First-principles data

niobium aluminum carbide NbAlC (P4/nmm), neutral V_C defect, 48-atom cell by vdW-DF3-opt2 -> N(E) within ~0.4 eV of EF 0.460 states/eV per atom
Sc3RhIn3Sn2 (P31m) by DFT-PBEsol -> N(E) within ~0.4 eV of EF 0.468 states/eV per atom
La₂Ni₂SbP (P-6m2), neutral Sb_P defect, 24-atom cell by WC -> N(E) within ~0.4 eV of EF 0.641 states/eV per atom
intermetallic Ca₃MgIn₁₂ (P4/mmm) by DFT-PBEsol (remark: doubtful) -> N(E) within ~0.4 eV of EF 0.478 states/eV per atom
iron cobalt sulfide FeCo₂S₄ (I4₁/amd), neutral Fe_Co defect, 28-atom cell by rMS-RPBEl -> N(E) within ~0.4 eV of EF 0.765 states/eV per atom
niobium telluride Nb₃Te₄ (P6₃/m), Ca_Nb defect, 1 in 12 by rev-vdW-DF2 -> N(E) within ~0.4 eV of EF 0.467 states/eV per atom
intermetallic Mg₇Au (Fm-3m), neutral Oᵢ defect, 64-atom cell by DFT-r2SCAN (remark: doubtful) -> N(E) within ~0.4 eV of EF 0.424 states/eV per atom
ZrCuGeAs (P4/nmm), Ag_Cu defect, 1 in 8 by DFT-HSE06 -> N(E) within ~0.4 eV of EF 0.128 states/eV per atom